compound, space group, system, method, remark, formation enthalpy [eV atom⁻¹]
monoclinic TaGaBaO5, C2/c, -, r2SCAN, -, -2.9
tetragonal GaCa4P, P4/mmm, -, r2SCAN+SOC, -, -0.7
Ga2AlN2As, Imm2, -, PBEsol, -, -0.4
orthorhombic Al6NiRhCo4, Imm2, -, PBEsol, -, -0.7
CdZn5Te6, Cm, -, r2SCAN, -, -0.6
tetragonal Ru2YGeSi, I4mm, -, PET-OMat-S (machine-learned potential), -, -0.8
Ba4Nb2O9, P63/m, -, SevenNet-l3i5 (machine-learned potential), -, -2.8
Ti3Ni2, P4/mmm, -, PET-OMat-S (machine-learned potential), -, -0.3
triclinic CoSb2F12, P-1, "freestanding sheet, 1 layer thick", r2SCAN, doubtful: it includes the strain energy of another functional's geometry, -2.4
monoclinic Pt5Rh2, C2/m, -, LDA, doubtful: it includes the strain energy of another functional's geometry, 0.0
B2NP, Pmc21, -, PBEsol, -, -0.4
Hf4Pt4AlInSb2, I-4, -, LAK, doubtful: it includes the strain energy of another functional's geometry, -1.1
tetragonal Ni4PdIrGe4Si2, I4mm, -, vdW-DF-cx, -, -0.2
tetragonal MnKF3, I4/mcm, -, RPA@r2SCAN, not the ground state; doubtful: it includes the strain energy of another functional's geometry, -3.0
In2Ga2SeS3, Fmm2, -, PBEsol, -, -0.5
tetragonal GaRu4V2Si, P42/mmc, -, PBEsol, -, -0.5
half-Heusler RhTiSb, -, -, PET-MAD-S 1.6 (machine-learned potential), -, -0.9
tetragonal Ni7Fe6Mn, P4/mmm, -, PBEsol, -, 0.0
tetragonal GaIn4NAs4, I-4, -, r2SCAN+D4, -, -0.3
tetragonal Sc2As, P4/nmm, -, HSE06, doubtful: it includes the strain energy of another functional's geometry, -1.1
monoclinic IrCuS2, C2/m, -, MACE-MPA-0+D3(BJ) (machine-learned potential), -, -0.3
orthorhombic Pd4Pt3CuFe, Fmm2, -, SevenNet-0 (machine-learned potential), -, -0.1
orthorhombic BeCsBr3, Cmc21, -, HSE06, -, -1.6
trigonal Sr3BaSi8, P-3m1, -, r2SCAN, -, -0.4